According to r²SCAN+rVV10, Fe1 Mn1 Te2 [P-3m1, no. 164] (-0.5% (0001) biaxial strain) has a density of states within about 0.2 eV of the Fermi energy of 0.312 states/eV per atom, a spin polarisation of the electronic states near the Fermi level of 72.57 % and a largest local magnetic moment (spin contribution) of 3.878 Bohr magnetons.
At the GGA-PBEsol level, Ni6 Pd1 [Immm, no. 71] (+1.6% (010) biaxial strain) shows a density of states within about 0.2 eV of the Fermi energy of 1.657 states/eV per atom, a spin polarisation of the electronic states near the Fermi level of -79.96 %, a largest local magnetic moment (spin contribution) of 0.669 Bohr magnetons, a ΔE vs. the undeformed cell of 3.483 meV/atom and a half-trace of the in-plane stress tensor (compression negative) of 3.099 GPa.
According to r²SCAN, tungsten [Im-3m, no. 229] has a density of states within about 0.2 eV of the Fermi energy of 0.392 states/eV per atom and an average Fermi velocity of 8.480 10⁵ m/s.
At the rev-vdW-DF2 level, Ti2NBr [Pmm2] (-0.75% biaxial strain in the (001) plane) shows a density of states within about 0.2 eV of the Fermi energy of 0.599 states/eV per atom and an average Fermi velocity of 2.244 10⁵ m/s.
According to revPBE, Co2 Fe2 Ni1 Pt1 [Amm2, no. 38] (+2.4% (010) biaxial strain) has a density of states within about 0.2 eV of the Fermi energy of 0.875 states/eV per atom, a spin polarisation of the electronic states near the Fermi level of -60.73 % and a largest local magnetic moment (spin contribution) of 2.845 Bohr magnetons.
According to optB86b-vdW, Co2 Ge1 Ni2 Si3 [Pm, no. 6] has a density of states within about 0.2 eV of the Fermi energy of 0.377 states/eV per atom.
At the TPSS level, AlVO2Se2 [Cmmm] shows a density of states within about 0.2 eV of the Fermi energy of 0.508 states/eV per atom, a spin polarisation of the electronic states near the Fermi level of 61.58 % and a largest local magnetic moment (spin contribution) of 1.516 Bohr magnetons.
According to GGA-PBE, a sheet of VSnSe4 has a density of states within about 0.2 eV of the Fermi energy of 0.498 states/eV per atom, a spin polarisation of the electronic states near the Fermi level of 64.17 % and a largest local magnetic moment (spin contribution) of 0.982 Bohr magnetons.
According to DFT-LDA, tetragonal tin monophosphide has a density of states within about 0.2 eV of the Fermi energy of 0.254 states/eV per atom and an average Fermi velocity of 13.41 10⁵ m/s.
At the revPBE level, B1 yttrium monotelluride shows a density of states within about 0.2 eV of the Fermi energy of 0.617 states/eV per atom, an average Fermi velocity of 7.467 10⁵ m/s and an energy per atom referenced to the P-6m2 structure of -8.01 meV/atom.
According to rev-vdW-DF2, C4 Hf2 Mo1 Nb1 [R3m, no. 160] has a density of states within about 0.2 eV of the Fermi energy of 0.327 states/eV per atom.
At the r²SCAN level, Co3 In2 Pd3 Sb2 [Pmm2, no. 25] shows a density of states within about 0.2 eV of the Fermi energy of 0.547 states/eV per atom, a spin polarisation of the electronic states near the Fermi level of -23.09 % and a largest local magnetic moment (spin contribution) of 1.683 Bohr magnetons.
At the r²SCAN+D3(BJ)-ATM level, δ′-LiAl3 [Pm-3m, no. 221] (strained +4.5% in shear between [001] and [110]) shows a density of states within about 0.2 eV of the Fermi energy of 0.293 states/eV per atom, an average Fermi velocity of 12.25 10⁵ m/s, a ΔE vs. the undeformed cell of 5.538 meV/atom and a shear component of the stress tensor of 2.464 GPa.
According to DFT-LDA, Ag1 Ru1 [R-3m, no. 166] has a density of states within about 0.2 eV of the Fermi energy of 1.259 states/eV per atom, an average Fermi velocity of 3.797 10⁵ m/s and a largest local magnetic moment (spin contribution) of 0.000 Bohr magnetons.
At the revTPSS level, B2 Co2 La1 [I4/mmm, no. 139] (+1.6% (001) biaxial strain) shows a density of states within about 0.2 eV of the Fermi energy of 0.446 states/eV per atom.
According to r²SCAN, a two-dimensional (2D) nanosheet of Br1 Ni1 S1 has a density of states within about 0.2 eV of the Fermi energy of 0.587 states/eV per atom.